First-principles data

Q: What does DFT-PBE give for magnesite (magnesium carbonate) (+2.4% uniaxial strain along [11-20])?
A: The E(ε) − E(0) is 3.133 meV/atom and the uniaxial stress (tension positive) is 4.593 GPa.

Q: What does DFT (LDA) give for orthorhombic CdSnSbBi (Pmm2) (-2% biaxial strain in the (100) plane) (remark: doubtful: it relaxed to a cell whose proportions differ from the given one's by over 8%)?
A: The E(ε) − E(0) is 4.404 meV/atom and the average in-plane stress (σ_xx + σ_yy)/2 (tensile > 0) is -1.416 GPa.

Task: estimate the GFN1-xTB (tight binding) result for orthorhombic ordered Ga₀.₇₅Al₀.₂₅P (Pmm2) (-1% uniaxial strain along [001]).
Answer: E(ε) − E(0) 0.469 meV/atom and uniaxial stress (tension positive) -0.675 GPa

Task: estimate the PET-MAD-S 1.6 (machine-learned potential) result for tetragonal HfZrNbN₃ (hafnium zirconium niobium nitride) (I4mm) (-0.8% biaxial strain in the (001) plane).
Answer: E(ε) − E(0) 2.646 meV/atom and average in-plane stress (σ_xx + σ_yy)/2 (tensile > 0) -4.746 GPa

Q: What does DFT-HSE06 give for chalcopyrite MgSiN2 (I-42d) (+0.8% uniaxial strain along [001]) (remark: doubtful: it includes the strain energy of another functional's geometry)?
A: The E(ε) − E(0) is 0.757 meV/atom.

Task: estimate the EAM (force field) result for orthorhombic Fe-Pt-Ni compound FePt₃Ni₂ (Pmmm) (+1.5% biaxial strain in the (001) plane).
Answer: E(ε) − E(0) 4.785 meV/atom and average in-plane stress (σ_xx + σ_yy)/2 (tensile > 0) 4.049 GPa

Task: estimate the GFN1-xTB (tight binding) result for CuPt-ordered Ga₀.₅Al₀.₅As (R3m) (+1% biaxial strain in the (0001) plane).
Answer: E(ε) − E(0) 1.696 meV/atom and average in-plane stress (σ_xx + σ_yy)/2 (tensile > 0) 1.171 GPa

Task: estimate the PET-MAD-S 1.6 (machine-learned potential) result for orthorhombic ordered Mg₀.₅Zn₀.₅O (Pmc2₁) (+1% uniaxial strain along [100]).
Answer: E(ε) − E(0) 0.453 meV/atom and uniaxial stress (tension positive) 1.228 GPa

Q: What does DFT-PBEsol give for ZnCo2S4 (Fd-3m) (+1% uniaxial strain along [001])?
A: The E(ε) − E(0) is 0.538 meV/atom and the uniaxial stress (tension positive) is 1.241 GPa.

Q: What does optB88-vdW give for trigonal Sn₂GeSeTe₂ (P3̄m1) (+1.2% shear strain between [0001] and [1-100])?
A: The E(ε) − E(0) is 0.601 meV/atom and the shearing stress is 0.527 GPa.

Task: estimate the SevenNet-l3i5 (machine-learned potential) result for tetragonal Sr₃FeWO₇ (strontium iron tungsten oxide) (I4mm) (+1.8% shear strain between [001] and [110]).
Answer: E(ε) − E(0) 0.717 meV/atom and shearing stress 0.894 GPa

Task: estimate the SevenNet-0 (machine-learned potential) result for monoclinic Mn-Fe-Co-Ni compound MnFe₂CoNi₈ (C2/m) (+1% uniaxial strain along [100]).
Answer: E(ε) − E(0) 0.574 meV/atom and uniaxial stress (tension positive) 1.668 GPa

Task: estimate the PET-MAD-S 1.6 (machine-learned potential) result for monoclinic AgZn₂InSe₄ (silver zinc indium selenide) (Pm) (-2.4% biaxial strain in the (001) plane).
Answer: E(ε) − E(0) 7.442 meV/atom and average in-plane stress (σ_xx + σ_yy)/2 (tensile > 0) -1.976 GPa

Q: What does PET-OMat-S (machine-learned potential) give for HfTiGeSi3 (C2) (+4.5% shear strain between [001] and [010])?
A: The E(ε) − E(0) is 6.951 meV/atom and the shearing stress is 3.156 GPa.

Task: estimate the MACE-MPA-0 (machine-learned potential) result for tetragonal ordered BaZr₀.₅Ti₀.₅O₃ (P4/mmm) (-1% uniaxial strain along [001]).
Answer: E(ε) − E(0) 1.105 meV/atom and uniaxial stress (tension positive) -2.510 GPa

Q: What does DFT-PBE give for rock-salt TiN (Fm-3m) (+2% uniaxial strain along [001], other dimensions held) (remark: doubtful: it includes the strain energy of another functional's geometry)?
A: The E(ε) − E(0) is -2.414 meV/atom.

Q: What does PET-OMAD-S (machine-learned potential) give for LaNbO4 (I41/a) (+2% biaxial strain in the (001) plane, other dimensions held)?
A: The E(ε) − E(0) is 9.520 meV/atom and the average in-plane stress (σ_xx + σ_yy)/2 (tensile > 0) is 4.300 GPa.

Task: estimate the GFN1-xTB (tight binding) result for Al2GaP2As (P3m1) (-1% uniaxial strain along [11-20]).
Answer: E(ε) − E(0) 0.653 meV/atom and uniaxial stress (tension positive) -0.963 GPa

Task: estimate the PET-OMAD-S (machine-learned potential) result for monoclinic CdSnO₃ (cadmium metastannate) (C2/m) (-1% biaxial strain in the (001) plane).
Answer: E(ε) − E(0) 1.230 meV/atom and average in-plane stress (σ_xx + σ_yy)/2 (tensile > 0) -1.482 GPa

Q: What does MACE-MPA-0 (machine-learned potential) give for half-Heusler IrMnSb (+0.75% biaxial strain in the (111) plane)?
A: The E(ε) − E(0) is 1.417 meV/atom and the average in-plane stress (σ_xx + σ_yy)/2 (tensile > 0) is 1.578 GPa.

Task: estimate the PET-MAD-S 1.6 (machine-learned potential) result for orthorhombic ordered Ga₀.₇₅Al₀.₂₅Sb (Amm2) (+2% uniaxial strain along [010], other dimensions held).
Answer: E(ε) − E(0) 3.262 meV/atom and uniaxial stress (tension positive) 1.782 GPa

Q: What does PET-OMat-S+D3(BJ) (machine-learned potential) give for trigonal ordered Cd₀.₅Hg₀.₅Te (P3m1) (+1% biaxial strain in the (0001) plane)?
A: The E(ε) − E(0) is 1.687 meV/atom and the average in-plane stress (σ_xx + σ_yy)/2 (tensile > 0) is 0.737 GPa.

Q: What does DFT-PBEsol give for monoclinic Ag-In compound AgIn (C2/m) (+3% biaxial strain in the (001) plane) (remark: doubtful)?
A: The E(ε) − E(0) is 9.369 meV/atom.

Task: estimate the GFN1-xTB (tight binding) result for HfTi3N4 (P4/mmm) (+3% biaxial strain in the (100) plane).
Answer: E(ε) − E(0) 22.08 meV/atom and average in-plane stress (σ_xx + σ_yy)/2 (tensile > 0) 11.03 GPa